DFT results

With r2SCAN+U, we obtain for tetragonal O20TiV19 in I4 a magnetic moment per atom of 0.03 μB per atom.